The (110) surface plane of strontium fluorotitanate (SrTiF₆) (Fm-3m) (film 9.1 angstroms in thickness) was studied in PET-MAD-S 1.6 (machine-learned potential), where its surface energy equals 0.57 J/m².
a Mg₂Ga₂Al₃(001) slab (C2/m) (film 13.3 angstroms in thickness) was studied in HSE06 hybrid DFT (remark: doubtful: it includes the strain energy of another functional's geometry), where its surface energy equals 0.77 J/m².
an In₂AlNAs₂(100) slab (I-4m2) (film 4.0 angstroms in thickness) was studied in DFT (PBEsol), where its surface energy equals 0.56 J/m².
Within HSE06 hybrid DFT, a Ni₃Cu₅In₄(10-10) slab (P-3m1) (film 7.4 angstroms in thickness) (remark: doubtful: it includes the strain energy of another functional's geometry) is found to have a surface energy of 1.27 J/m².
Within mBEEF, a ScNiSn(110) slab (F-43m) (film 10.8 angstroms in thickness) (remark: doubtful: it includes the strain energy of another functional's geometry) is found to have a surface energy of 1.35 J/m².
Within HSE12s, the (110) surface plane of manganese aluminum (MnAl) (Pm-3m) (film 14.4 angstroms in thickness) (remark: doubtful: it includes the strain energy of another functional's geometry) is found to have a surface energy of 0.77 J/m².
Within DFT-LDA, a Ta₄IrCo(101) slab (P4/mcc) (film 9.8 angstroms in thickness) (remark: doubtful: it includes the strain energy of another functional's geometry) is found to have a surface energy of 3.27 J/m².
Within r2SCAN meta-GGA, the (10-10) surface of Ga2AlSb3 (P63mc) (11.2 Å film) is found to have a surface energy of 0.51 J/m².
Within r2SCAN+rVV10, a CaTiN₂(100) slab (Pmmn) (film 3.6 angstroms in thickness) is found to have a surface energy of 1.35 J/m².
The (110) surface of V4MoMn5 (P4/mmm) (4.0 Å film) was studied in SevenNet-l3i5 (machine-learned potential), where its surface energy equals 2.83 J/m².
Within DFT (PBEsol), a Cu₇GaSi₂(100) slab (I4/mmm) (film 7.9 angstroms in thickness) (remark: doubtful: the cells may differ in a second way, such as a distortion that only some of them made, so their differences needn't come from the stated change) is found to have a surface energy of 1.20 J/m².
Within MACE-MPA-0 (machine-learned potential), a Ba₃O₂(110) slab (I4₁md) (film 10.9 angstroms in thickness) is found to have a surface energy of 0.02 J/m².
Within r2SCAN+SOC, an In₅N₂AsSb₂(010) slab (Cm) (film 6.0 angstroms in thickness) (remark: doubtful: it includes the strain energy of another functional's geometry) is found to have a surface energy of 0.52 J/m².
Within HSE06 hybrid DFT, an Ag₄Cu(110) slab (Pmmm) (film 9.1 angstroms in thickness) (remark: doubtful: it includes the strain energy of another functional's geometry) is found to have a surface energy of 0.82 J/m².
Within EAM (force field), a Co₂PtNi₃(010) slab (Amm2) (film 5.1 angstroms in thickness) (remark: doubtful: the cells may differ in a second way, such as a distortion that only some of them made, so their differences needn't come from the stated change) is found to have a surface energy of 2.37 J/m².
Within r2SCAN meta-GGA, a Cu₅Ge(100) slab (Cmmm) (film 7.3 angstroms in thickness) is found to have a surface energy of 1.47 J/m².
Within HSE06 hybrid DFT, the (010) surface of Tl2ZrSe3 (P21/m) (8.0 Å film) is found to have a surface energy of 0.25 J/m².
Within HSE06 hybrid DFT, a Pb₃SSeTe(110) slab (C2/m) (film 12.4 angstroms in thickness) is found to have a surface energy of 0.20 J/m².
Within r2SCAN meta-GGA, a Mo₃Cr₄(110) slab (I4/mmm) (film 4.2 angstroms in thickness) is found to have a surface energy of 2.97 J/m².
The (101) surface of Sc5Si3 (I4/mcm) (9.5 Å film) was studied in DFT (PBEsol), where its surface energy equals 1.45 J/m².
a FrGaP(100) slab (Immm) (film 3.9 angstroms in thickness) was studied in r2SCAN+SOC (remark: doubtful: it includes the strain energy of another functional's geometry), where its surface energy equals 0.46 J/m².
Within MACE-MPA-0 (machine-learned potential), a MgPdGa(100) slab (Pnma) (film 11.6 angstroms in thickness) is found to have a surface energy of 0.92 J/m².
a V₃Mo(100) slab (Immm) (film 9.0 angstroms in thickness) was studied in SOGGA (remark: doubtful: it includes the strain energy of another functional's geometry), where its surface energy equals 3.28 J/m².
Within r2SCAN meta-GGA, a Cs₂SrPb₂Se₄(010) slab (C2/m) (film 8.6 angstroms in thickness) is found to have a surface energy of 0.37 J/m².